Simulation summary

With PET-MAD-S 1.6 (machine-learned potential), we obtain for a neutral C interstitial in Ti2C [Fd-3m] (24-atom cell, Ti-rich) a defect formation enthalpy ΔH$_f$ of 0.10 eV.
With SevenNet-0 (machine-learned potential), we obtain for a neutral Ru vacancy (V$_\text{Ru}$) (site 3 of 3) in IrRu$_7$Si$_8$ [Fmmm] (32-atom cell, from the pure elements) a defect formation enthalpy ΔH$_f$ of 1.23 eV.
Calculations on a neutral Pt antisite on the Pd site (Pt$_\text{Pd}$) in Pd$_3$Pt$_3$Ti$_2$ [P6$_3$/mmc] (48-atom cell, from the pure elements) with PET-MAD-S 1.6 (machine-learned potential) yield a defect formation enthalpy ΔH$_f$ of -0.29 eV.
With r²SCAN, we obtain for a neutral Zn-on-Cd antisite (site 2 of 2) in Cd2ZnS3 [Pmn21] (24-atom cell, from the pure elements) a defect formation enthalpy ΔH$_f$ of -0.23 eV.
With SevenNet-0 (machine-learned potential), we obtain for a neutral Co vacancy (V$_\text{Co}$) in AlCuCo [P3m1] (27-atom cell, from the pure elements) a defect formation enthalpy ΔH$_f$ of 1.26 eV.
With r2SCAN+D3(BJ), we obtain for a neutral B vacancy (V$_\text{B}$) (site 2 of 2) in GaB$_4$P$_5$ [Imm2] (30-atom cell, from the pure elements) a defect formation enthalpy ΔH$_f$ of 4.00 eV.
With r2SCAN+SOC, we obtain for a neutral Sr vacancy (V$_\text{Sr}$) in ordered Sr$_{0.5}$Ca$_{0.5}$Ga$_2$ [F$\bar{4}$3m] (48-atom cell, from the pure elements) (remark: doubtful: it includes the strain energy of another functional's geometry) a defect formation enthalpy ΔH$_f$ of 1.60 eV.
With OFR2, we obtain for a neutral Sn vacancy (site 1 of 3) in Sn3Ge4C [P3m1] (32-atom cell, from the pure elements) (remark: doubtful: it includes the strain energy of another functional's geometry) a defect formation enthalpy ΔH$_f$ of 1.45 eV.